Simulation summary

[PBEsol on HSE06 geometries] AlN (aluminum nitride), B–Mg complex (B_Al–Mg_Al), charge state +1, S = 1, approximately Cs symmetry: total net spin on aluminum atoms = 0.04 electrons, total net spin on boron atoms = 0.00 electrons, total net spin on magnesium atoms = 0.02 electrons, total net spin on nitrogen atoms = 1.94 electrons
[HSE] α-Al2O3 (R-3c), interstitial Ru, charge +3, spin 1/2, about C1 symmetry: total net spin on aluminum atoms = 0.01 electrons, total net spin on oxygen atoms = 0.18 electrons, total net spin on ruthenium atoms = 0.81 electrons